Within RPBE on r2SCAN geometries, Mn dissolved in orthorhombic IrSi (iridium monosilicide) (space group Pnma, #62) (chemical potentials bounded by the elemental phases or spontaneous vacancy formation, competing compounds not considered) (remark: the same calculation in r2SCAN missed its lab check) is found to have a Q (V_Ir mechanism, equilibrium, Ir-rich, from the most stable site) of 4.06 eV and an equilibrium activation energy Q for diffusion via Ir vacancies in the Si-rich limit, measured from its lowest-energy site of 2.74 eV.

An I atom (bonded to Ta; one of 5 alike) of intact adsorbed TaI5 on α-cristobalite SiO2(101) with 4.9 Q³ silanols/nm² (surface coverage 0.61 nm⁻²) was studied in PBEsol ΔSCF on r2SCAN+rVV10 geometries (remark: not checked against measurements), where its core-level I 3d5/2 binding-energy shift relative to I bonded to Ta in gaseous TaI5, a mean over 5 such atoms equals -0.72 eV.

One impact of a neutral 50 eV Ar atom on molybdenum (110) with 0.5 monolayer of adsorbed oxygen in threefold hollow sites, forming a (2×1) superstructure (polar angle 0°, aim offset 0.1 Å from the middle of the largest open gap between the top atoms, incoming line 1.57 Å from Mo (0.1 Å below top) and 1.60 Å from Mo (0.1 Å below top), 0 K substrate, depths below the host's highest atom, negative above it) was studied in r2SCAN molecular dynamics (remark: one trajectory, not a mean), where its shortest projectile–atom distance in the 132 fs snapshot equals 3.70 Å.

Within r2SCAN+rVV10, the reaction F* + H* → HF(g) (recombinative desorption) at two bonded surface atoms (Ge-F and Sn-H) on otherwise H-terminated Ge(110) (periodic surface cell, 1.36 nm²) is found to have a d(F–H) at the TS (bond formed) of 1.32 Å, a transition-state interatomic distance of the Sn–H bond broken in the reaction of 1.95 Å, a transition-state interatomic distance of the Ge–F bond broken in the reaction of 1.98 Å and a lower bound on the imaginary vibrational wavenumber of the transition state of 1147 cm^-1.

Within r2SCAN on r2SCAN+rVV10 geometries, one He atom in amorphous As2Se3 (at one cell's lowest site, centred 3.1 Å from the nearest atom of the undisturbed glass, closest contact He to As 3.20 Å) (remark: not checked against measurements; a learned potential made the glass) is found to have a dissolution energy (referenced to the free gas, negative if favorable) of 0.07 eV.

Within rev-vdW-DF2, the band of the symmetric C-H stretch of CH3 bonded to Al (2 modes per cell) at the reacting site after the step O-SiMe3* + AlMe3 → O-AlMe2* + SiMe4 (earlier: SiMe3(NMe2) binds at O-H and loses NMe2 as HNMe2) on hydroxylated α-Al2O3(0001) (15.3 bridging OH/nm²) (supercell cross-section 1.4 nm²) (remark: not checked against measurements; the product may have lower forms) is found to have an IR intensity per cell with the field normal to the surface of 1.9 km/mol.

Cr incorporated on the Zn sublattice in tetragonal ordered Mg0.5Zn0.5Se (space group P-4m2, #115) (ordered alloy) was studied in r2SCAN+rVV10 with HSE06 band edges (remark: this method missed its lab check), where its lowest stable charge state q equals -1 e.

Within RPBE on rescaled PBEsol geometries, a free-standing 0.41 nm thick (111) film of CoAl (space group Pm-3m) (5 atomic layers, both faces Al-terminated, 300 K, current along [10-1]) (remark: not checked against measurements) is found to have a relative conductivity σ/σ_bulk (constant-τ approximation, same τ for both) of 1.01.

An O atom (bonded to 1 In and 3 Zn; 3.22 Å from the defect) at an O vacancy holding two H (charge +2; as one H on metal and a hydroxyl; the missing O was bonded to 2 In and 1 Zn; nearest metals Zn at 1.9 Å, In at 2.0 Å, In at 2.0 Å, In at 3.2 Å and Zn at 3.9 Å) in amorphous In-Zn-O with In:Zn = 1:2 was studied in r²SCAN (remark: such values missed their lab check; a learned potential made the glass), where its C_Q(¹⁷O) equals -3.28 MHz and its quadrupolar asymmetry parameter ηQ equals 0.61.

A C atom (bonded to H and 2 C, and to O of the surface) of intact adsorbed CpH on Ru(0001) with one hcp-bound O atom per four top-layer Ru atoms (2×2 periodicity) (surface coverage 0.99 nm⁻²) was studied in r2SCAN ΔSCF on r2SCAN+rVV10 geometries (remark: its lab check passed, but had no case like this; a bond of the surface opens), where its binding energy of the C 1s photoemission line (zero at the Fermi level, calibrated using one measured line) equals 285.65 eV.

Within CCSD(T)//ωB97X-D3(BJ), the protonolysis reaction PtF6(g) + HI(g) → PtF5I(g) + HF(g) (remark: the same calculation in ωB97M-V missed its lab check on activation energies; one step's saddle wasn't found in DFT; strong spin-orbit coupling is left out; its basis overbinds saddles with such heavy atoms, so the barrier is probably too low) is found to have a ΔHTS (T = 298 K, triplet, step 2/2, rel. to separated reactants) of -167.9 kJ/mol.

Within PBEsol ΔSCF on r2SCAN+rVV10 geometries, a C atom (in C2H5; bonded to 2 H and C, and to Rh of the surface; one of 2 alike) of the adsorbed product of the step ZnEt* → Zn* + Et* (earlier: ZnEt2 dissociates at its bond to Et) on clean Rh(111) (surface coverage 1.01 nm⁻²) (remark: its lab check passed, but had no case like this; the product may have lower forms) is found to have a binding energy of the C 1s photoemission line (zero at the Fermi level, calibrated using one measured line) of 283.12 eV.

Within r²SCAN, an In atom (neighbours O at 2.11, 2.16, 2.19 and 2.24 Å; H at 1.78 Å; nearest metal In at 3.17 Å; 1.78 Å from the defect) at an O vacancy holding two H (charge +2; as one H on metal and a hydroxyl; the missing O was bonded to 3 In; nearest metals In at 2.0 Å, In at 2.3 Å, In at 2.7 Å, Zn at 2.8 Å and In at 3.5 Å) in amorphous In-Zn-O with In:Zn = 5:1 (remark: not checked against measurements; a learned potential made the glass; without the cell's charged background, about 0.2 eV higher per unit of positive charge; with the core hole its sign may differ) is found to have an initial-state In 1s core-level binding energy shift relative to the In average in the defect-free film of 0.53 eV and an In 1s binding energy shift in the initial-state approximation, relative to the same atom without the defect of 0.47 eV.

Within BEEF-vdW on rev-vdW-DF2 geometries, an ordered monolayer of the carboxylic acid C13H26O2 (R-COOH → RCOO* + ½ H2, R = dodecyl) on clean Ir(111) (molecules packed at 4.49 per nm², 2 to a cell) (remark: this kind of calculation missed its lab check; such changes were mostly too negative) is found to have a ΔΦ of -1.85 eV.

an intermediate of the gas-phase silylation IrCl3 + SiH2Cl2 → Ir(SiHCl2)Cl2 + HCl (triplet, whose only reacting bonds are the old Ir-Cl and the new Ir-Si) was studied in ωB97X-D3(BJ), where its ΔS with respect to the free reactants at 298 K and 1 bar equals -167.2 J/(mol K), its iridium–hydrogen interatomic distance for the additional bond joining the reactants equals 1.58 Å, its Mayer bond order of the additional Ir–H bond between the two reactants equals 0.73, its net Hirshfeld charge on the first reactant moiety equals -0.11 e and its net spin population on the first reactant fragment equals 1.96.

gaseous IrFCl3 (name: trichlorofluoroiridium) was studied in binary-encounter-Bethe (BEB) theory on G0W0 levels//ωB97X-D3(BJ) (remark: not checked against measurements), where its Maxwellian electron-impact ionization rate coefficient at Te = 2 eV equals 2.4e-16 m³/s, its Maxwellian electron-impact ionization rate coefficient at Te = 3 eV equals 2.5e-15 m³/s, its Maxwellian electron-impact ionization rate coefficient at Te = 5 eV equals 1.9e-14 m³/s and its Maxwellian electron-impact ionization rate coefficient at Te = 10 eV equals 1.1e-13 m³/s.

Within r2SCAN+rVV10, a CuInP2S6-type CuInP2Se6 monolayer (εxx = εyy = +1%, uniform P → −P switching in a fixed cell) (remark: not checked against measurements) is found to have a ΔEsw of 136.56 meV per 10-atom cell.

the gas-phase protolysis SiCl2(CH3)2 + HCl → SiCl3CH3 + CH4 was studied in PBE0-D3(BJ)//ωB97X-D3(BJ), where its enthalpy change of the reaction at 298 K equals -84.1 kJ/mol.

K on Mo's site in MoN (space group Pnma) was studied in optB86b-vdW on r2SCAN geometries (remark: not checked against measurements; the perfect host can distort, which makes this less sure), where its solution energy of K relative to bulk K and bulk Mo equals 4.02 eV.

Within r2SCAN molecular dynamics, the recoil ejection of SO from the surface of monolayer of MoS2, then modified (added O: 8.6 per nm²) (kick along the outward normal to the group SO as a whole, which has 2 S-O bonds to the surface and whose S lies 3.25 Å below the highest atom, 1.40 nm² cell at 0 K, one trajectory after a recoil of 3.075 eV, the departing fragment being the kicked atoms with any ligands that hung on them, less any that have broken away) (remark: may be off, as the trajectory didn't conserve energy well) is found to have a peak binding force on the escaping fragment of 1.63 eV/Å and a Δz at F_max for the departing fragment of 0.61 Å.

Within HSE06 on r2SCAN+rVV10 geometries, layered hexagonal phase of GaN containing calcium at 16.7% and zirconium at 16.7% of the cation sites, constrained to stay flat (in-plane lattice fixed to that of wurtzite (0001) at -2% biaxial strain, one Ga32Ca8Zr8N48 special quasirandom structure) (remark: this method missed its lab check) is found to have a calculated energy band gap (counting any defect levels) of 2.65 eV.

the SiH(OH)2-GeH3 cluster (model for SiGe) at the second transition state of aqueous Si-Ge bond cleavage by acid hydrolysis with H3O⁺ (3 further explicit waters, etchant at 1 mol/L, direct path with no adduct; at this point: 2 H transfers) was studied in B3LYP-D4/C-PCM, where its Si-Ge bond distance (bond to the leaving group) equals 4.113 Å and its modulus of the imaginary frequency ωi equals 923 cm^-1.

Within HSE06, Na incorporated on the Mg sublattice in MgO (magnesium monoxide) (charge 0, spin 1/2, about Cs symmetry, nucleus: O with 5 Mg at 2.02 to 2.12 Å and 1 Na at 2.21 Å, 3.09 Å from the atom with the most spin) (remark: HSE06, which gave the structure, may spread the hole too far; its structure isn't quite that of the measured centre) is found to have an isotropic hyperfine parameter a for ¹⁷O of -3.25 MHz, an anisotropic part b of the ¹⁷O hyperfine interaction (A∥ = a_iso + 2b) of -8.50 MHz, a net unpaired spin inside the atomic Voronoi polyhedron of 0.051 electrons, a s-projected spin magnetization within the atom's PAW sphere of 0.001 electrons and an integrated p spin density inside the atomic PAW sphere of 0.045 electrons.

The band of the bend of SiH bonded to three Si (2 modes per cell) at the reacting site after the step SiH2Cl2(g) → SiH2Cl* + Cl* (at two neighbouring top atoms (bare Si and bare Si)) on otherwise H-terminated Si(111) (supercell cross-section 1.2 nm²) was studied in GGA-PBEsol (remark: not checked against measurements; the product may have lower forms; rough, from few k-points), where its per-cell infrared absorption intensity summed over x and y in the surface plane equals 610 km/mol.